Computed values

B3LYP-D4/C-PCM predicts that the intermediate in the aqueous oxidation of the Si-As bond of SiH2(OH)-AsH2 (a cluster model of arsenic-doped silicon) by peracetic acid with HF (3 further explicit waters, etchant at 1 mol/L, its parts already together, multistep oxidation; at this point: adduct) has a Si-As distance (bond to the leaving group) of 2.477 Å.
B3LYP-D4/C-PCM predicts that the second transition state in the aqueous oxidation of the Si-As bond of SiH2(OH)-AsH2 (a cluster model of arsenic-doped silicon) by H2O2 with NH3 (3 further explicit waters, etchant at 1 mol/L, its parts already together, multistep oxidation; at this point: As-O forms, Si-As breaks, O-O breaks and H transfer) has a Si-As distance (bond to the leaving group) of 2.605 Å and a magnitude of the imaginary frequency of 409 cm-1.